Simulation summary

With HSE06, we obtain for BaNiC2 (space group P4/nmm) a computed band gap of 0.9 eV.
With HSE06, we obtain for ordered Mg0.5Zn0.5Se (space group P-4m2) a computed band gap of 2.9 eV.
Calculations on LiIn2SbTe2 (space group I-4m2) with r2SCAN+rVV10 yield a computed band gap of 0.8 eV.
Calculations on Li4OBrCl (space group P4/nmm) with HSE06 yield a computed band gap of 6.3 eV.
With HSE06, we obtain for CsAlTe2 (space group I-42d) a computed band gap of 3.0 eV.
With r2SCAN+rVV10, we obtain for Mg2Cd3TeSe4 (space group I-4m2) a computed band gap of 1.6 eV.
With G0W0 with spin-orbit coupling, we obtain for Au2TeBr6 (space group R-3) a computed band gap of 2.2 eV.
With r2SCAN+rVV10, we obtain for Na2NbSe2 (space group R3m) a computed band gap of 0.0 eV.